First-principles data

formula & system & theory & remark & axial ¹⁸³W hyperfine coupling b (A∥ = a + 2b) [MHz] \\
\hline
sapphire (Al2O3) & point defect W_{i}, charge +2, spin 1, about S6 symmetry, nucleus: W with 6 O at 2.08 Å and 2 Al at 2.31 Å, part of the defect and with the most spin & PBEsol on HSE06 geometries & transition-metal guests' couplings missed their lab check; the orbital term is left out, and may be large; the isotropic part lacks core polarization & -10.9 \\